With PBE0-D3(BJ)/SMD//B3LYP-D4, we obtain for the aqueous cleavage of the Ge-O bond of GeH(GeH3)2-OH (a cluster model of germanium) by acid hydrolysis with H3O⁺ (3 further explicit waters, etchant at 1 mol/L, associative path) (remark: this method missed its lab check; no saddle was found, so a constrained structure stands in for it) a ΔG‡(TS1) vs. separated reactants (Ge–O formation, 25 °C) of 23.0 kJ/mol and a G(TS2) − G(separated reactants) for the Ge–O bond-breaking step at 25 °C of 26.2 kJ/mol.
With r2SCAN+rVV10, we obtain for the band of the antisymmetric C-H stretch of CH3 bonded to N (the 3rd highest in wavenumber of 3 such; one mode per cell) at the reacting site after the step Ta(NMe2)5 → Ta(NMe2)4* + NMe2* on Ru(0001) (clean) (1.0 nm² supercell) (remark: such values missed their lab check in r2SCAN+rVV10; the product may have lower forms) a harmonic frequency ω of 2923 cm-1, a 0→1 transition wavenumber (Morse oscillator estimate) of 2786 cm-1 and a harmonic wavenumber ν̃ of the deuterated analogue (D instead of H) of 2162 cm-1.
With HISS, we obtain for Ni on Y's site in cubic Y2O3 (Ia-3) (on the Y site with 6 O neighbours at a mean 2.28 Å, net spin 1 μB at charge 0 and 2 μB at charge -1) (remark: the host also self-traps holes; such barriers missed their lab check, and real ones can be far lower) a Marcus activation energy for hole capture by the defect in charge state -1 of 0.01 eV.
Calculations on an F atom (bonded to Sn, and to 2 Cu of the surface) of intact adsorbed SnF4 on Cu(111) (clean surface) (coverage = 1.14/nm2) with RPBE ΔSCF on r2SCAN+rVV10 geometries (remark: not checked against measurements; partly dissociated, with a bond stretched by over 18%) yield a F 1s binding energy shift relative to F bonded to Sn in gas-phase SnF4 (work function of the adsorbate-free surface added) of -4.53 eV.
Calculations on a freestanding HfO2 membrane with (001) faces and 6 cation layers, derived from the antipolar orthorhombic Pbca polymorph (hkl for a 10.0 × 5.2 × 5.0 Å cell, adsorbate-free, 2 Hf → Y substitution + 1 O vacancy per 52 Å² cell, Y in cation layer 1 from the surface) with LDA on r2SCAN+rVV10 geometries (remark: not checked against measurements) yield an energy of solution of cubic bixbyite Y2O3 with formation of monoclinic HfO2 of -0.341 eV per Y and a doping-induced change in the vacuum level difference (dopant-side surface minus opposite surface) of -1.27 eV.
With r2SCAN+rVV10, we obtain for a surface Pd atom (bonded to 9 Pd, and to In of the adsorbate; level with the adsorbate-free surface's top heavy atom; one of 3 alike) beside reacted InMe3 (split into CH3In (on Pd) and 2 × CH3 (on Pd)) on bare Pd(111) (coverage 0.95 per nm²) (remark: other products may be lower) a shortest Pd–Pd bond of 2.73 Å, a d_max(Pd–Pd) of 2.81 Å and a palladium–indium bond distance to the adsorbate of 2.63 Å.
Calculations on CdTe (F-43m) with Br on 3.12% of the Te sites (4.5×10²⁰ cm⁻³) (periodic array of neutral dopants, at the undoped r2SCAN+rVV10 lattice, no spin-orbit coupling) with r2SCAN (remark: not checked against measurements) yield an electron–dopant coupling strength (RMS matrix element × cell volume, Δk = 0.48 Å⁻¹, 1.21 eV from the CB edge) of 81 eV Å³.
With transition-state theory on RPBE//r2SCAN+rVV10, we obtain for the etch step CCl4(g) → CCl3 (near the surface, with no covalent bond to it) + Cl (on 2 In), where the CCl3 is held as a cation (CCl4 breaking its C-Cl bond) on bare bixbyite In2O3(111) (1.78 nm² cell) (remark: not checked against measurements) a log10(r/s⁻¹) for barrier crossing per vacant site from the gas at 1 Torr and 250 °C of -5.5 and a log10(r/s⁻¹) for barrier crossing per vacant site from the gas at 1 Torr and 600 °C of -2.3.
Calculations on vanadium disilicide (P6_222) (C40 crystal, stretched in the [10-10] direction, cell otherwise free to relax) with r2SCAN yield a tensile modulus at low strain of 380 GPa.
Calculations on a Ge vacancy with added 2 H near the interface of pseudomorphic Si0.5Ge0.5 on Si(001) (within Si0.5Ge0.5, 3.5 Å from interface no. 1) with HSE06 (remark: one site in one model; this method missed its lab check) yield an a_iso (73Ge, atom with the most spin, q = -1) of -207.3 MHz.
Calculations on the vacancy-Zn pair (V(N)–Zn(Al)) in 2H-aluminium nitride (charge +1, spin 1/2, about Cs symmetry, nucleus: Al with 4 N at 1.88 to 1.91 Å, 2.99 Å from the atom with the most spin, mean of 2 alike) with r2SCAN on HSE06 geometries yield a ²⁷Al quadrupolar coupling constant of -2.80 MHz and a Voronoi spin population of the atom of 0.003 electrons.
With HISS, we obtain for interstitial-type O defect near the boundary of non-crystalline Al2O3 on non-crystalline InGaZnO4 (6.0 Å deep into amorphous InGaZnO4 (interface 2), Q = +2 bonded to 2 O, Q = -2 bonded to 1 Ga + 3 In + 1 Zn) (remark: one site in one model; the defect moves or rebonds away from this site; not converged with the cell's size; the same calculation in HSE06 missed its lab check) a U_eff (q = 0) of 1.42 eV.
Calculations on the band of the O-H stretch of weakly hydrogen-bonded OH bonded to Si (the lower in wavenumber of 2 such; 4 modes per cell) at the reacting site before the step O-H* + MoOCl4 → O-MoOCl3* + HCl on (101) surface of α-cristobalite SiO2 with 4.9 Q³ silanols/nm² (1.6 nm² supercell) with rev-vdW-DF2 (remark: not checked against measurements) yield an IR intensity per cell with the field normal to the surface of 66 km/mol.
Calculations on the reaction cyclo[C(CH3)CHCCHCH]* → cyclo[C(CH2)CHCCHCH]* + H* on Al-terminated D023-ZrAl3(110) with r2SCAN+rVV10//rev-vdW-DF2 (remark: not checked against measurements) yield a surface reaction energy ΔE, each adsorbate in its own cell of 0.27 eV.
Calculations on the reaction N-H* + Ga(NMe2)3 → N-Ga(NMe2)2* + HNMe2 (first ligand exchange) on GaN(10-10) surface with every top-layer Ga capped by one NH2 and every top-layer N capped by one H (surface cell area 0.99 nm²) with RPBE//r2SCAN+rVV10 (remark: r2SCAN+rVV10 missed its lab check on barriers) yield an activation barrier from the adsorbed state of 0.98 eV, an apparent barrier referenced to separated reactants of 1.59 eV and a reverse activation barrier measured from the adsorbed final state of 0.46 eV.
With r2SCAN, we obtain for cleavage fracture on (10-10) planes in indium mononitride (P6_3mc) (B4 structure, cut through a 2.05 Å interplanar gap, each side ending in In and N atoms) an unrelaxed separation energy at an opening displacement of 1.4 Å of 2.609 J/m², an unrelaxed separation energy at an opening displacement of 1.9 Å of 3.018 J/m², an unrelaxed separation energy at an opening displacement of 2.6 Å of 3.271 J/m², an unrelaxed separation energy at an opening displacement of 3.6 Å of 3.382 J/m² and an unrelaxed cleavage energy at full separation of 3.421 J/m².
Calculations on the gas-phase dissociative electron attachment e⁻ + YCp2(SiH3) → YCp(SiH3) + Cp⁻ with ωB97M-V//ωB97X-D3(BJ) (remark: not checked against measurements) yield a thermochemical reaction threshold ΔE(0 K) of 3.04 eV.
Calculations on the band of the antisymmetric Si-O stretch of O bonded to C and Si (mixed with the O-C stretch of CH2 bonded to C and O; skeletal bend at Si bonded to four O; one mode per cell) at the reacting site after the step O-H* + Si(OEt)4 → O-Si(OEt)3* + EtOH on amorphous InGaZnO4 with 6.9 OH/nm² (1.2 nm² supercell) with rev-vdW-DF2 (remark: not checked against measurements; one small patch, and a learned potential made the glass; the product may have lower forms) yield an IR intensity per cell with the field normal to the surface of 1.3 km/mol.
With r2SCAN, we obtain for platinum dialuminide (Fm-3m) (fluorite lattice, stretched by the same strain in all directions in the (111) plane, thickness free to change) a stiffness of the softest long-wavelength acoustic mode at 6% biaxial strain of 7.5 GPa.
With r2SCAN, we obtain for cleavage on the (001) plane of TiSi (Pnma) (FeB-type structure, axes b < c < a, cut between atomic planes 1.28 Å apart, with Ti outermost on both sides) a cohesive stress at a rigid separation of 1.05 Å of 22.2 GPa, a cohesive stress at a rigid separation of 1.4 Å of 13.7 GPa, a cohesive stress at a rigid separation of 1.9 Å of 7.07 GPa, a cohesive stress at a rigid separation of 2.6 Å of 2.96 GPa and a cohesive stress at a rigid separation of 3.6 Å of 0.71 GPa.
Calculations on the gas-phase silylation ZrF4 + Si2Cl6 → Zr(SiCl3)F3 + SiCl3F with ωB97X-D3(BJ) (remark: an atom bridges the metal and another atom in the product) yield a reaction entropy ΔSr (298 K, 1 bar) of 26.7 J/(mol K) and a ΔZPVE from reactants to products of 0.8 kJ/mol.
With HSE06, we obtain for the Si-site vacancy in the interface region of SiO2 on a 4H-SiC(1-100) substrate (interface 1, 5.5 Å deep in SiC (4H polytype), site with C coordination number 4) (remark: one site in one model; the defect moves or rebonds away from this site; this method missed its lab check) an isotropic C-13 hyperfine coupling of the atom with the largest spin density, charge state 0 of 61.8 MHz.
With RPBE//rev-vdW-DF2, we obtain for the reaction H2O2* → OOH* + H* on Rh(111) precovered with 1.9 (Cp) per nm² (1.57 nm² cell) (remark: any barrier to entering the layer is left out; a reactant or product has no intact minimum; further bonds break past the saddle) an ETS relative to the gas-phase reactant of 0.56 eV.
With LC-ωPBE-D3(BJ)/SMD//B3LYP-D4, we obtain for the aqueous cleavage of the Si-O bond of SiF3-OSi(NH2)3 (a cluster model of silicon oxynitride) by H3PO4 (3 further explicit waters, etchant at 1 mol/L, associative path) (remark: this method missed its lab check) a Gibbs free energy of the fourth transition state (H transfer) relative to the separated reactants at 25 °C of -19.6 kJ/mol, a ΔG for forming the fourth intermediate, an adduct, from the isolated reactants at 25 °C of -22.8 kJ/mol, a Gibbs energy change from the separated reactants to the fifth transition state (Si–O bond rupture) at 25 °C of -12.7 kJ/mol and a relative free energy of the product complex (PC) at 25 °C, with the sum of the isolated reactants set to zero of -32.9 kJ/mol.
Calculations on intact adsorbed CF2 on Al(111) (clean surface) (coverage = 0.91/nm2) with r2SCAN on r2SCAN+rVV10 geometries (remark: at best metastable, as a reacted form is lower) yield a work function with the adsorbate present of 4.54 eV.
Calculations on interstitial-type C defect near the boundary of non-crystalline HfO2 on non-crystalline InGaZn4O7 (1.1 Å into the amorphous InGaZn4O7 from interface 2, bonded to 3 O at charge +4, bonded to 1 In + 2 O at charge 0, Fermi level at the VBM of amorphous InGaZn4O7, against graphite) with r2SCAN (remark: one site in one model; includes a wider rearrangement of the stack; the defect moves or rebonds away from this site; not converged with the cell's size; not checked against measurements) yield an E^f (q = +1) of 1.92 eV and an E^f (q = 0) of 3.15 eV.
With HSE06, we obtain for the Mg-C pair (Mg(Al)–C(Al)) in alpha-aluminum(III) oxide (R-3c) (charge +1, spin 1/2, about C1 symmetry, nucleus: Mg with 6 O at 1.94 to 2.27 Å, part of the defect, 1.96 Å from the atom with the most spin) (remark: the isotropic part lacks core polarization) an isotropic hyperfine constant a(²⁵Mg) of 2.83 MHz and an axial component b of the ²⁵Mg hyperfine tensor (A∥ = A_iso + 2b) of -0.32 MHz.
Calculations on the reaction Si2H5* + H* → SiH2* + SiH4(g) (elimination from an adsorbed fragment; the group's SiH3 leaves with the other site's H, and its Si atom bonds to that site) at neighbouring atoms of two dimers in one row (Ge-Si2H5 and Ge-H) on otherwise H-covered Ge(001)-2×1 (2.56 nm² cell) with transition-state theory on HSE06-D3(BJ)//r2SCAN+rVV10 with a CCSD(T) cluster correction (remark: not checked against measurements; a lower path may exist) yield a common logarithm of the reaction rate constant over the barrier (s⁻¹) at T = 300 °C of -8.9, a common logarithm of the reaction rate constant over the barrier (s⁻¹) at T = 400 °C of -5.5 and a common logarithm of the reaction rate constant over the barrier (s⁻¹) at T = 500 °C of -3.0.
Calculations on an O atom (bonded to 1 Ga and 2 Zn; 1.61 Å from the defect) at interstitial H (charge +1; as a hydroxyl; nearest metals Ga at 2.4 Å, Zn at 2.4 Å, Zn at 2.5 Å, Ga at 2.6 Å and Zn at 2.7 Å) in amorphous Ga-Zn oxide (Ga:Zn = 1:5) with r2SCAN (remark: such values missed their lab check; a learned potential made the glass) yield a C_Q(¹⁷O) of 3.47 MHz and an asymmetry parameter η of the electric field gradient tensor of 0.46.
Calculations on an intermediate of the gas-phase ligand exchange Zr(N(CH3)2)4 + SiH2Cl2 → Zr(N(CH3)2)3Cl + SiH2ClN(CH3)2 (spin singlet, original and newly formed bonds coexisting) with r2SCAN-D4//ωB97X-D3(BJ) (remark: not checked against measurements) yield a H − H(separated reactants) at 298 K of -52.3 kJ/mol.
With HSE06-D3(BJ)//r2SCAN+rVV10 with a CCSD(T) cluster correction, we obtain for the etch step (*Si)2(*SiH)Si• + NF3(g) → (*Si)2(*SiH)SiF + NF2(g) (the dangling bond taking F from NF3) on Si(100)(2×1) with two H atoms per dimer (one on each Si) (1.18 nm² supercell) (remark: this method missed its lab check on barriers; semilocal DFT tends to lower or remove radicals' barriers) an energy barrier from the adsorbed reactants to the transition state of 0.34 eV, a ΔE‡ measured from the separated reactants of 0.23 eV, an E(TS) − E(adsorbed products) of 3.70 eV and an overall Ea (max. rise from any state to a later one, incl. desorption) of 0.34 eV.
With r2SCAN with half a core hole, we obtain for an O atom (neighbours Ga at 1.83 Å (which has 4 O), Ga at 1.95 Å (5 O), Zn at 2.07 Å (4 O)) in amorphous gallium zinc oxide with an atomic Ga:Zn ratio of 5:1 (defect-free, melt-quenched sample 3, broadened by 1 eV, energy scale aligned to the experimental peak of ZnO) (remark: such values missed their lab check; a learned potential made the glass) an O K-edge absorption onset at a cross section of 0.25 Mb of 532.62 eV, a normalized first moment of the O K-edge XAS spectrum over 528–548 eV of 538.77 eV, a position of the 1st of 3 absorption peaks at the O K edge of 534.7 eV, an O K-edge XAS peak position (peak 2 of 3) of 538.1 eV and an O K-edge XANES peak position (peak 3 of 3) of 540.6 eV.